Simulation summary

defect chalcopyrite HgGa2Te4 (I-4), (100) surface by r2SCAN meta-GGA (remark: on (100), next to Ga and Te) → r²SCAN co-adsorption energy of adjacent H<sub>2</sub> fragments -0.08 eV